DFT results

compound	case	functional	remark	result
rearranged form of amorphous Al2O3 with F, then modified (O replaced by 2 F: 5.4 per nm²)	recoil ejection of AlF from the surface, outward-normal kick to the whole AlF group incl. shared ligands, 1 Al-O, 3 Al-F and 1 F-Al bonds to the surface, Al 2.14 Å below the highest atom, 1.11 nm² cell, 0 K, one trajectory, 13.33 eV recoil, departing fragment = kicked atoms plus ligands that stayed on them, minus any that broke away	r2SCAN molecular dynamics	a learned potential made the glass	restoring force acting on the outgoing fragment, t = 91.34 fs -0.24 eV/Å; restoring force acting on the outgoing fragment, t = 117.52 fs 1.02 eV/Å; restoring force acting on the outgoing fragment, t = 278.93 fs -1.77 eV/Å
initially bare Mo(110), then modified (added S: 1.2 per nm²)	recoil ejection of MoS from the surface, kick along the outward normal to the group MoS as a whole with ligands that it shared with its neighbours, which has 10 Mo-Mo and 3 S-Mo bonds to the surface and whose Mo lies 1.66 Å below the highest atom, 0.84 nm² cell at 0 K, one trajectory after a recoil of 10.77 eV, the departing fragment being the kicked atoms with any ligands that hung on them, less any that have broken away	r2SCAN molecular dynamics	-	restoring force acting on the outgoing fragment, t = 14.31 fs 5.07 eV/Å; restoring force acting on the outgoing fragment, t = 28.76 fs 5.04 eV/Å; restoring force acting on the outgoing fragment, t = 47.12 fs 3.68 eV/Å; restoring force acting on the outgoing fragment, t = 69.28 fs 3.39 eV/Å; restoring force acting on the outgoing fragment, t = 101.69 fs 4.30 eV/Å; restoring force acting on the outgoing fragment, t = 169.54 fs 1.81 eV/Å
amorphous HfO2 with 6.7 OH per nm², then modified (added HCl: 3.3 per nm²)	recoil ejection of HfCl(OH2) from the surface, kick along the outward normal to the group fragment of 1 Hf, 1 Cl, 1 O and 2 H as a whole, which has 5 Hf-O bonds to the surface and whose Hf lies 2.37 Å below the highest atom, 1.19 nm² cell at 0 K, one trajectory after a recoil of 11.6 eV, the departing fragment being the kicked atoms with any ligands that hung on them, less any that have broken away	r2SCAN molecular dynamics	may be off, as the trajectory didn't conserve energy well; a learned potential made the glass	restoring force acting on the outgoing fragment, t = 283.3 fs 1.79 eV/Å; restoring force acting on the outgoing fragment, t = 380.8 fs 1.12 eV/Å; restoring force acting on the outgoing fragment, t = 430.3 fs -0.36 eV/Å
OH-terminated a-InGaZnO4, reconstructed, with 6.9 F/nm² substituted for OH	recoil ejection of GaF from the surface, kick along the outward normal to the group GaF as a whole with ligands that it shared with its neighbours, which has 3 Ga-O, 1 Ga-F and 1 F-In bonds to the surface and whose Ga lies 1.70 Å below the highest atom, 1.16 nm² cell at 0 K, one trajectory after a recoil of 14.17 eV, the departing fragment being the kicked atoms with any ligands that hung on them, less any that have broken away	r2SCAN molecular dynamics	a learned potential made the glass	restoring force acting on the outgoing fragment, t = 9.58 fs 6.59 eV/Å; restoring force acting on the outgoing fragment, t = 20.52 fs 4.66 eV/Å; restoring force acting on the outgoing fragment, t = 32.73 fs 3.10 eV/Å; restoring force acting on the outgoing fragment, t = 46.6 fs 2.21 eV/Å; restoring force acting on the outgoing fragment, t = 61.71 fs 1.24 eV/Å; restoring force acting on the outgoing fragment, t = 78.16 fs 3.51 eV/Å